Calculations on orthorhombic NiCu2 in Pnma with r2SCAN yield a real part of the relative permittivity at 633 nm of -9.2 and an imaginary part of the dielectric constant at a wavelength of 633 nm of 18.
With r²SCAN+U, we obtain for Ba2NiPtO6 in Fm-3m a ΔHf of -1.79 eV per atom.
With r2SCAN, we obtain for orthorhombic Ca5Ga6 in Cmmm a reflectance at 450 nm of 43 %, a reflectance at 550 nm of 48 %, a reflectance at 633 nm of 54 % and a reflectance at 650 nm of 55 %.
With r²SCAN+rVV10, we obtain for monoclinic K2NdAcTe4 in P2/m a nearest-neighbour bond length d(Nd–Te) of 3.20 Å, a nearest-neighbour bond length d(Ac–Te) of 3.31 Å and a nearest-neighbour bond length d(K–Te) of 3.48 Å.
With r2SCAN, we obtain for orthorhombic YSn5 in Pmmn a σ_abs/V for a small spherical nanoparticle in water at λ = 400–700 nm of 7.9 μm²/μm³ and a σ_abs/V for a small spherical nanoparticle in water at λ = 700–1350 nm of 2.3 μm²/μm³.
With r2SCAN, we obtain for tetragonal La2Ni3IrSi4 in P4mm a ΔHf of -0.83 eV per atom.
With r2SCAN, we obtain for monoclinic Mg2Ir2Al3 in C2/m a nearest-neighbour bond length d(Ir–Al) of 2.47 Å and a nearest-neighbour bond length d(Mg–Ir) of 2.74 Å.
Calculations on tetragonal Y2Pd3AuAl4 in P-4m2 with r2SCAN yield a reflectance at 450 nm of 45 %, a reflectance at 550 nm of 61 %, a reflectance at 633 nm of 72 % and a reflectance at 650 nm of 73 %.